First-principles data

a-InGaZnO₄ (low density, 4.75 g/cc), O atom (bonded to 1 In, 1 Ga and 1 Zn; 2.72 Å from the defect) at an O vacancy holding one H (charge +1; as H on metal; the missing O was bonded to 2 In and 1 Ga; nearest metals Ga at 1.8 Å, In at 2.3 Å, In at 2.4 Å, Ga at 3.3 Å and Zn at 3.4 Å) by r2SCAN (remark: such values missed their lab check; a learned potential made the glass) => quadrupole coupling C_Q of ¹⁷O 5.11 MHz, field-gradient asymmetry η 0.26